* V_O + NH complex near the a-SiO2/a-InGaZnO4 interface, 2.2 Å into the amorphous InGaZnO4 from interface 1: TASK (remark: one site in one model; the glass itself may hold the carrier; the passivant doesn't stay bonded at the defect; includes a wider rearrangement of the stack; an unsure charge correction; the same calculation in HSE06 missed its lab check) transition level above valence band of amorphous InGaZnO4 (+5/0) 0.67 eV
* substitutional C on an O site near the amorphous HfO2/amorphous InGaZnO4 interface, 3.7 Å into the amorphous InGaZnO4 from interface 2: hybrid DFT (HSE06) (remark: one site in one model; one charge is only metastable; the glass itself may hold the carrier; includes a wider rearrangement of the stack; an unsure charge correction; this method missed its lab check) transition level above valence band of amorphous InGaZnO4 (+6/+4) 2.64 eV